Calculated properties

Formula & System & Theory & no. of gauche bonds in tails [per cell] & Average number of bonds to the surface [per molecule] & Mean d(S_mol–Ni_surf) [Å] & Mean d(S_mol–Al_surf) [Å] \\
\hline
bare NiAl(110) surface & ordered monolayer of the thiol C6H5F9S (R-SH → RS* + ½ H2, R = 1H,1H,2H,2H-perfluorohexyl), packing density 2.47 molecules/nm², 2 per supercell & rev-vdW-DF2 & 0 & 2.5 & 2.32 & 2.38 \\